Calculated properties

Formula & Space group & Theory & Remark & Formation energy referenced to the P21/m phases of ZrTe2S and ZrTe2Se [meV atom⁻¹] \\
\hline
monoclinic ordered ZrTe2Se0.5S0.5 & Pm, No. 6 & LDA & doubtful: it includes the strain energy of another functional's geometry & 0.169 \\